Crystal	Symmetry	System	Method	Remark	Result
oxalic-acid wet-etch step cleaving the Ga-O bond of Ga(OH)₂(H₂O)-OGa(OH)₂(H₂O), a cluster representing Ga₂O₃, in water	-	3 additional explicit water molecules, 1 M etchant, pathway in which the metal first binds the incoming group	ωB97M-V/C-PCM//B3LYP-D4	this method missed its lab check; includes the metal's uptake of water; the metal may hold too few waters; forms with a further bridge, which can be much lower, were left out	ΔG(separated reactants → reactant complex) at 25 °C -9.4 kJ mol⁻¹; ΔG‡(TS1) vs. separated reactants (Ga–O formation, 25 °C) -26.2 kJ mol⁻¹; relative free energy ΔG of IM1 at 25 °C (bond still intact, new ligand other than water at the metal centre, separated reactants taken as zero) -65.0 kJ mol⁻¹; free energy of the product complex with respect to the isolated reactants at 25 °C -67.6 kJ mol⁻¹
Al(CH3CH(CH2)CH3)3 adsorbed on Al/Ni-terminated NiAl(110) precovered with 3.0 (EtCp) per nm²	-	1.64 nm² of surface per periodic cell	RPBE//rev-vdW-DF2	the same calculation in rev-vdW-DF2 missed its lab check on clean surfaces	chemisorption or physisorption energy (negative if bound) 0.68 eV
amorphous indium gallium zinc oxide with an atomic ratio of In:Ga:Zn = 1:2:1	-	Zn atom (bonded to 5 O; to 4 O without the defect; 3.97 Å from the defect) at an O vacancy with one H 2.4 Å away (charge -1; as H on metal; the missing O was bonded to 3 Ga; the metals nearest to the vacant site are Ga at 1.4 Å, Zn at 2.0 Å, Ga at 2.3 Å, Zn at 3.0 Å and Ga at 3.2 Å)	DFT (r2SCAN)	such values missed their lab check; a learned potential made the glass; metals trap two of the electrons, and in HSE06 such forms are almost never as stable as charge +1; the sign means little, as η is near 1	⁶⁷Zn NMR quadrupolar coupling parameter C_Q -32.2 MHz; asymmetry ηQ of the quadrupole coupling tensor 1
ligand-loss step (cyclo[C(CHCH₃)CHCHCHCH])Ir(COD)(ad) → cyclo[C(CHCH₃)CHCHCHCH](ad) + Ir(COD)(ad) on the (211) facet of Ir	-	cod: 1,5-cyclooctadiene	harmonic transition-state theory on optB88-vdW//rev-vdW-DF2	the same calculation in rev-vdW-DF2 missed its lab check on barriers	log10 of the site-normalized backward rate constant in s⁻¹ at unit coverages, 300 °C -2.5
decomposition of Co(CO)₄* to Co(CO)₃* + CO* on CH₃CH(CH₂)CH₃-covered Al/Co-terminated CoAl(110) at 2.2 CH₃CH(CH₂)CH₃/nm²	-	0.91 nm² of surface per periodic cell	r2SCAN+rVV10//rev-vdW-DF2	the same calculation in rev-vdW-DF2 missed its lab check on clean surfaces' barriers; the slab's lower magnetic state isn't used	saddle-point energy with respect to the gaseous reactant -4.37 eV
monoclinic HfO₂	P2₁/c, no. 14	complex of a substitutional In impurity at the Hf site and a substitutional Nb impurity at the Hf site, spin magnetic moments of 0 and 1 μB in charge states 0 and -1, respectively	hybrid DFT (HSE06)	the host also self-traps holes; such values missed their lab check	0 K emission peak width (FWHM) for capture of a VBM hole by the -1 charge state 0.56 eV
amorphous Ga-Zn-O with Ga:Zn = 2:1	-	Ga atom (neighbours O at 1.83, 1.84, 1.91, 1.92 and 2.32 Å; nearest metal Zn at 3.08 Å; 4.8 Å from the defect) at an O vacancy holding one H (charge 0; as H on metal; the missing O was bonded to 2 Ga and 2 Zn; nearest metals Zn at 1.9 Å, Ga at 2.0 Å, Zn at 2.4 Å, Ga at 2.4 Å and Zn at 3.4 Å)	DFT (r2SCAN)	a learned potential made the glass; it may ionize in a larger cell; this form is never the stable one in HSE06	Ns↑ − Ns↓ in the atom's PAW sphere 0.007 electrons; p-projected spin density integrated over the atomic PAW sphere 0.005 electrons; nd↑ − nd↓ in the atom's PAW sphere 0.001 electrons
glassy Ga₂O₃	-	Ga atom (with a share of the trapped electrons; neighbours O at 1.88, 1.89 and 1.93 Å; nearest metal Ga at 2.45 Å; 5.11 Å from the defect) at interstitial H (charge -1; as a hydroxyl; nearest metals Ga at 2.3 Å, Ga at 2.5 Å, Ga at 2.7 Å, Ga at 2.8 Å and Ga at 3.0 Å)	HSE06 ΔSCF on r2SCAN geometries	not checked against measurements; a learned potential made the glass; metals trap two of the electrons; includes a lasting rearrangement of the glass; without the cell's charged background, about 0.2 eV higher per unit of positive charge	core-electron binding energy shift ΔCEBE of Ga 2p from the Ga mean in the defect-free film -0.61 eV